Computed values

| compound | symmetry | system | functional | remark | d_min(Zn-S) at the Zn core [Å] | longest Zn–S bond length in the Zn dislocation core [Å] |
|---|---|---|---|---|---|---|
| zinc monosulfide | F-43m | 30° Shockley partial dislocation, Burgers vector 1/6⟨112⟩, line along ⟨110⟩, glide plane (111), core structure: glide set, unreconstructed, dipole array with cores 18 Å apart | r2SCAN | not checked against measurements | 2.24 | 2.41 |